DFT results

At the RPBE level, Au at the Σ13 (320)[001] STGB in fcc Cu (area per solute atom of 0.69 nm²) (remark: only its sign in r2SCAN was checked against measurements) shows a change in Griffith work of interfacial separation per solute atom (Rice-Wang, negative if embrittling), solute kept at the site where cleavage finds it of 0.00 eV.